{"formula": "ordered Hf0.5Zr0.5SiO4", "sg": "I-4", "case": "biaxial ε∥ = +1.2%, (001) plane", "xc": "r²SCAN", "energy relative to the unstrained cell [meV/atom]": 4.422, "mean in-plane stress, positive in tension [GPa]": 5.945}
{"formula": "W2VMo", "sg": "Fm-3m", "case": "on the lattice of Nb2VMo", "xc": "TPSS", "computed band gap [eV]": 0.0}
{"formula": "Fr2CuAgTiTe4", "sg": "C222", "xc": "r²SCAN", "volume [Å³/atom]": 36}
{"formula": "MgCaSe2", "sg": "R-3m", "xc": "DD-PBE0", "computed band gap [eV]": 3.4}